Computed values

| Compound | Space group | System | Functional | Result |
|---|---|---|---|---|
| Tm6Ni2Pb | Immm | wavelength: 430, thickness: 10 | r2SCAN, from the optical spectrum | Drude plasma frequency 1.45 eV |
| Hg1 Mg2 S3 | Fdd2 | temperature: 300 | Boltzmann equation in the hybrid HSE06 | orientationally averaged κ_ph at T = 300 K from the BTE with HSE06 force constants 2.26 W/m·K; min. principal κ_L (300 K, BTE, HSE06) 1.99 W/m·K; lattice thermal conductivity anisotropy ratio κ_max/κ_min at 300 K (BTE, HSE06) 1.25; average phonon broadening relative to mode frequency at 300 K from the BTE with the HSE06 hybrid functional 2.10 % |
| defect chalcopyrite ZnGa2Te4 | I-4 | temperature: 300 | Boltzmann equation in r2SCAN | directionally averaged lattice contribution to the thermal conductivity at 300 K (DFT, r2SCAN) 5.58 W/m·K; lattice thermal conductivity along the least conductive direction at 300 K (BTE, r2SCAN) 5.27 W/m·K; r2SCAN Boltzmann-transport lattice thermal conductivity anisotropy (highest/lowest direction) at 300 K 1.17; average relative linewidth ⟨Γ/ω⟩ at 300 K from the r2SCAN phonon Boltzmann equation 0.81 %; wave-like tunneling fraction of the lattice thermal conductivity at 300 K from the Boltzmann transport equation with r2SCAN 0.73 % |
| Ac1 Br1 Se1 | P2_1/c | - | DFT-HSE06 | calculated VBM–CBM gap 3.84 eV |